## WO3 in P212121, F substituting for O (site 3 of 3), 1 in 24
MS0 results
remark: doubtful: it includes the strain energy of another functional's geometry
substitutional energy: -0.9 eV

## Cs2Te3 in Immm, Sb substituting for Te (4-fold site), 1 in 21
DFT (r2SCAN) results
substitutional energy: 0.4 eV

## cubic Fe₃Ge in Pm-3m, Cu substitutional on Ge (Cu_Ge), substituted fraction x = 1/8
SevenNet-0 (machine-learned potential) results
substitutional energy: 1.1 eV

## Ag2CdSiS4 in Pmn21, Ga substituting for Cd, 1 in 4
DFT (LDA) results
remark: doubtful: it includes the strain energy of another functional's geometry
substitutional energy: 1.0 eV

## Nb3Ir in Pm-3n, Au substituting for Nb, 1 in 24
r²SCAN+SOC results
remark: doubtful: it includes the strain energy of another functional's geometry
substitutional energy: 1.0 eV

## trigonal In₃AlAsSb₃ in P3m1, S substitutional on As (S_As), substituted fraction x = 1/4
BEEF-vdW results
substitutional energy: -0.2 eV

## B3 MgTe, As substitutional on Te (As_Te), substituted fraction x = 1/16
PET-OMat-S (machine-learned potential) results
substitutional energy: 1.3 eV

## monoclinic TiMoNi₄Si₉ in Cm, Cu substitutional on Ni (Cu_Ni) (site 4 of 4), substituted fraction x = 1/12
hybrid DFT (HSE06) results
substitutional energy: 2.2 eV